DFT results

Formula & Case & Theory & Remark & P$_{ind}$ at 1 MV/cm along the more polarizable of +a and −a [μC cm⁻²] & Volumetric energy density on charging to 1 MV cm⁻¹ in the dielectrically softer sense along a [J/cm³] \\
\hline
perovskite-type NaNbO$_3$ & stress-free, space group Cc, pseudocubic axes a ≤ b ≤ c, single domain at 0 K and fixed strain & r²SCAN+rVV10 with PBEsol's Born charges and ε∞ & this method missed its lab check; functionals give different space groups; the cell is polar, so this may be a frozen ferroelectric's response; its force constants are noisier than usual & 4.01 & 2.21 \\